First-principles data

Task: estimate the optB88-vdW result for ordered Hf0.5Zr0.5O2 (space group R-3m).
Answer: volume 11 Å³/atom

Q: What does PET-OMat-S (machine-learned potential) give for the cadmium copper oxide CdCuO2 (space group P4/mmm)?
A: The bulk modulus is 140 GPa.

Task: estimate the PBE+U result for the sodium magnesium vanadium fluoride NaMgVF6 (space group P-31c).
Answer: largest spin moment on one atom 1.890 μB

Q: What does PET-MAD-S 1.6 (machine-learned potential) give for the iridium palladium silicide IrPdSi2 (space group Pmn2_1) (-3% equibiaxial strain in (001))?
A: The volume is 14 Å³/atom.

Q: What does PBEsol give for ordered Ta0.125Nb0.875N (space group Pmm2)?
A: The density of states within about 0.4 eV of the Fermi level is 0.204 states/eV per atom.

Task: estimate the rVV10 result for Pb2OSe (space group P-4m2) (on the lattice of Pb2OS).
Answer: mean distance to the nearest neighbour 2.739 Å and mean distance from the Se site to its 4 nearest neighbours 2.739 Å

Task: estimate the PET-OMAD-S (machine-learned potential) result for the sodium chloride Na2Cl3 (space group R-3c).
Answer: volume 24 Å³/atom

Q: What does PBEsol give for ordered Mg0.5Zn0.5O (space group P3m1) (-3% [0001] uniaxial strain, lateral dimensions fixed)?
A: The energy relative to the unstrained cell is 5.911 meV/atom and the uniaxial stress, positive in tension is -4.873 GPa.

Task: estimate the PBE+U result for the europium magnesium fluoride Eu2Mg7F18 (space group P-1).
Answer: formation energy -3.9 eV/atom

Task: estimate the PBE result for the barium zirconium titanium oxide Ba3ZrTi2O9 (space group P-3m1).
Answer: calculated band gap 2.2 eV

Q: What does PBE give for the silver indium antimonide Ag2InSb (space group Pmma)?
A: The density of states within about 0.2 eV of the Fermi level is 0.384 states/eV per atom.

Q: What does PBEsol give for the yttrium gallium aluminum nitride Y2Ga3Al2N7 (space group R3m) (constrained to the Y2Sc3Al2N7 lattice)?
A: The mean distance to the nearest neighbour is 2.208 Å and the mean distance from the Ga site to its 6 nearest neighbours is 2.211 Å.